Within DFT (r2SCAN), PbGe₇ (No. 25) is found to have a lattice constant a of 4.112 Å, a lattice constant b of 8.263 Å and a lattice constant c of 5.858 Å.

A neutral vacancy on the As sublattice (next to 3 Al and 1 In) in InGaAlAs₃ (No. 156) (24-atom cell) was studied in DFT (PBE) (remark: doubtful: the moment doesn't fit the electron count, so bands are partly filled on this k-mesh), where its net spin moment of the cell equals 0.751 μB and its largest spin moment on one atom equals 0.041 μB.